compound & space group & system & functional & remark & result \\
\hline
triclinic CeHf$_7$O$_{16}$ & P1 & valence-band holes & r2SCAN + SOC & - & Seebeck coefficient at 900 K (doping 1e+18 per cm³) 794 μV/K; Seebeck coefficient at 900 K (doping 1e+19 per cm³) 595 μV/K; Seebeck coefficient at 900 K (doping 1e+20 per cm³) 398 μV/K; Seebeck coefficient at 900 K (doping 1e+21 per cm³) 205 μV/K \\
cubic lanthanum oxide & - & valence-band holes & HSE06 + SOC & - & Seebeck coefficient at 900 K (doping 1e+18 per cm³) 811 μV/K; Seebeck coefficient at 900 K (doping 1e+19 per cm³) 613 μV/K; Seebeck coefficient at 900 K (doping 1e+20 per cm³) 416 μV/K; Seebeck coefficient at 900 K (doping 1e+21 per cm³) 225 μV/K \\
tetragonal PrBi$_2$O$_4$I & P4/mmm & electrons as charge carriers & r2SCAN + SOC & - & Seebeck coefficient at 900 K (doping 1e+18 per cm³) -482 μV/K; Seebeck coefficient at 900 K (doping 1e+19 per cm³) -287 μV/K; Seebeck coefficient at 900 K (doping 1e+20 per cm³) -116 μV/K \\
Ag2CdSiSe4 & I-42m & electrons & r2SCAN + SOC & The undoped crystal's own electrons and holes change the coefficient by 10 μV/K or more up to 10¹⁸ per cm³ at 900 K, and the second set's often at heavier doping and lower temperature too. Those values hang on the gap, and on giving electrons and holes the same relaxation time. r2SCAN usually makes a gap too narrow. HSE06 gives these bands a gap of 1.40 eV & Seebeck coefficient at 900 K (doping 1e+18 per cm³) -362 μV/K; Seebeck coefficient at 900 K (doping 1e+19 per cm³) -198 μV/K; Seebeck coefficient at 900 K (doping 1e+20 per cm³) -73 μV/K \\